Within r2SCAN + spin-orbit coupling, rhombohedral V12Ni in #166 is found to have a magnetic anisotropy constant of -0.24 MJ/m³ and a magnetic anisotropy energy of -0.044 meV per magnetic atom.

Within r2SCAN, MgIrO4 in Pnc2 is found to have a rms displacement along one axis at 298 K (Mg) of 0.072 Å, a rms displacement along one axis at 298 K (Ir) of 0.049 Å and a rms displacement along one axis at 298 K (O) of 0.071 Å.

Interstitial Rb in RbLuO2 in R-3m (in the growth that favours it most) was studied in r2SCAN with HSE06 band edges, where its formation energy with Fermi level in mid gap equals 4.37 eV.

tetragonal Ca2IrZnN in #123 was studied in r2SCAN, where its daylight through a 10 nm film equals 37 %.

Within r2SCAN, tetragonal HfVAl2 in #123 is found to have a Curie Weiss temperature of -169 K and a slowest magnon speed of 110 km/s.

A Fe substitutional on Mg in magnesium metagermanate ilmenite (in the growth that favours it most) was studied in r2SCAN with HSE06 band edges, where its formation energy with Fermi level at valence band top (charge 0) equals 0.47 eV.

N on S's site in Y3ONS2 in C2/m (site 4i at 0.22 0 0.15, in the growth that favours it most) was studied in r2SCAN with HSE06 band edges, where its formation energy with Fermi level at valence band top (charge 0) equals 2.76 eV and its formation energy with Fermi level at valence band top (charge -1) equals 3.66 eV.

Within r2SCAN, MgMo2O7 in P21/c (at 300 K) is found to have a lattice thermal conductivity (a) of 1.8 W/(m K), a lattice thermal conductivity (b) of 1.8 W/(m K) and a lattice thermal conductivity (c) of 1.0 W/(m K).